First-principles data

We ran DFT-PBEsol on La3Al4Ge2 in P-62m and found that its lowest optical phonon frequency at Γ (imaginary shown as negative) is 77.15 cm⁻¹.
We ran DFT-PBEsol on Ba3Sc2O7 in I4/mmm and found that its lowest optical phonon frequency at Γ (imaginary shown as negative) is 65.63 cm⁻¹.